First-principles data

Compound  System  Theory  Remark  Energy of the crystal that it was cut from relative to the bulk rutile (P42/mnm) phase [meV per cation]
substrate-free brookite-type TiO2 film ((001) orientation, 2 cation layers)  indexed on a 9.2 × 5.4 × 5.1 Å cell, bare  PBEsol on r2SCAN+rVV10 geometries  not checked against measurements; these methods wrongly put other TiO2 phases below rutile  -41.9